Formula, Case, Theory, Remark, "Dopant or impurity segregation energy, bulk Cu substitutional site as zero (negative if trapped) [eV]"
S in the symmetric tilt Σ3(112)/[11̄0] GB of fcc Cu, "Cu substitutional site, 3.0 Å off the boundary plane, 1 solute/0.63 nm²", DFT-r2SCAN, this method missed its lab check, -0.27